First-principles data

crystal, symmetry, case, measured, theory, remark, effective mass of electrons [m_0]
pyrite iron disulfide, -, at 20 GPa, -, DFT (PBEsol), doubtful: the gap is so narrow that the bands may be inverted, 0.30
zinc-blende CdTe, F-43m, +1% biaxial strain in the (001) plane, unstrained CdTe (F-43m): electron mass 0.11 m_e (density-of-states), SCAN, -, 0.08
zinc blende aluminum arsenide, "F-43m, #216", -1% uniaxial strain along [001], "unstrained AlAs (F-43m): electron mass 0.71 m_e (density-of-states, X minimum)", r2SCAN meta-GGA, doubtful: the result may have an error that comes from the set-up or the analysis, 0.33
lithium arsenide, "Fm-3m, #225", -, -, rSCAN, -, 0.39